Calculated properties

PBEsol gives a neutral Si-site vacancy (site 3 of 5) in ordered Ge0.5Si2.5N4 in Pm (28-atom host supercell) (remark: doubtful: the moment doesn't fit the electron count, so bands are partly filled on this k-mesh) a net μ_spin per cell of 2.53 μB and a largest atomic spin magnetic moment of 0.626 μB.
PBE+U gives a substitutional I impurity at the S site in O3-type NaCrS2 in R-3m (sublattice concentration 1/14) a net μ_spin per cell of 22 μB and a largest atomic spin magnetic moment of 3.443 μB.
r2SCAN+D3(BJ) gives a neutral Cd-site vacancy (site 2 of 2) in ordered Cd0.25Zn0.75O in P3m1 (48-atom host supercell) (remark: doubtful: the moment doesn't fit the electron count, so bands are partly filled on this k-mesh) a net μ_spin per cell of 1.726 μB and a largest atomic spin magnetic moment of 0.417 μB.
PBEsol gives neutral antisite Hf on the Mg sublattice (6-fold site) in Mg4HfZrO8 in C2/m (28-atom host supercell) (remark: doubtful: the moment doesn't fit the electron count, so bands are partly filled on this k-mesh) a net μ_spin per cell of 1.316 μB and a largest atomic spin magnetic moment of 0.267 μB.
LDA gives a substitutional Ga impurity at the Zn site (site 5 of 6) in Zn3SeTe2 in P3m1 (5.56% Ga substitution) (remark: doubtful) a net μ_spin per cell of 0.370 μB and a largest atomic spin magnetic moment of 0.101 μB.
PBEsol0 predicts that a substitutional La impurity at the Ca site (8-fold site) in Ca2SrMgSi2 in P2_1/c (sublattice concentration 1/8) (remark: doubtful) has a net μ_spin per cell of 0.000 μB and a largest atomic spin magnetic moment of 0.003 μB.
PW91 gives a substitutional C impurity at the N site in willemite-II Si3N4 (sublattice concentration 1/16) a net μ_spin per cell of 1 μB and a largest atomic spin magnetic moment of 0.335 μB.
r2SCAN+D4 gives a neutral Zn-site vacancy in BaZnAsF in P4/nmm (32-atom host supercell) (remark: doubtful: the moment doesn't fit the electron count, so bands are partly filled on this k-mesh) a net μ_spin per cell of 0.667 μB and a largest atomic spin magnetic moment of 0.083 μB.
PBE+D3(BJ) predicts that a substitutional Zn impurity at the In site (next to 1 Ga and 3 Se) in In2Ga2SSe3 in P3m1 (sublattice concentration 1/8) (remark: doubtful: the moment doesn't fit the electron count, so bands are partly filled on this k-mesh) has a net μ_spin per cell of 0.554 μB and a largest atomic spin magnetic moment of 0.031 μB.
PBEsol predicts that a substitutional N impurity at the O site (site 2 of 4) in ordered Hf0.5Zr0.5O2 in Pc (12.5% N substitution) has a net μ_spin per cell of 1 μB and a largest atomic spin magnetic moment of 0.430 μB.
RPBE gives a substitutional N impurity at the O site in ZrO2 in Ccce (12.5% N doping, -3.6% biaxial strain in the (110) plane) a net μ_spin per cell of 1 μB and a largest atomic spin magnetic moment of 0.606 μB.
PBEsol+U predicts that a neutral Ti-site vacancy in Ba2PbTiO6 in P4mm (40-atom host supercell) has a net μ_spin per cell of 3.999 μB and a largest atomic spin magnetic moment of 0.761 μB.